Calculated properties

Task: estimate the r2SCAN meta-GGA result for Ag2ZnSiO4 (Pc).
Answer: energy separation ΔE to the next valence band 0.00 eV